First-principles data

formula & symmetry & system & functional & energy of a vacancy of Pt with the RPA's correction [eV] \\
\hline
ThPt$_5$Si & P4/mmm, No. 123 & neutral vacant platinum site & r2SCAN with the RPA's correction & 1.40 \\